Compound	Symmetry	Functional	Result
GaZnCu4TiSc	P4/mmm	r2SCAN meta-GGA	dip position in the reflection spectrum 440 nm; reflectance R(λ_dip) 38 %
MnCaO2	Fd-3m	r2SCAN+U	Mn 3d orbital occupancy per atom 5.2; occupied Mn 3d band centre relative to the VBM -2.59 eV; O 2p orbital occupancy per atom 5.3; occupied O 2p band centre relative to the VBM -3.01 eV